Simulation summary

## ordered Cd0.4Hg0.6Se (R3m, no. 160)
HSE results
theoretical smallest direct gap: 0.354 eV

## Be3ZnSe4 (P-43m, no. 215), (110) biaxial strain, ε = +1.5%
M05-2X results
theoretical smallest direct gap: 5.609 eV